Calculated properties

According to DD-RSH-CAM, the point defect Mo_Ge in ordered GeSe0.25S0.75 in P-1 (an ordered alloy, on the 2i site with 3 S neighbours at a mean 2.44 Å) has a ZPL energy for hole capture by the 0 charge state of 0.83 eV, a Franck-Condon shift dFC for capture of a hole by a center of charge 0 of 0.26 eV, an average vibrational quantum for hole capture by a center of charge 0 of 27 meV, a lower bound on the electron–phonon coupling strength (Huang–Rhys S) for hole capture at defect charge 0 of 9.5, a classical activation energy for non-radiative capture of a hole by the defect with charge 0 of 0.32 eV and a luminescence peak if a centre of charge 0 captures a hole radiatively of 0.57 eV.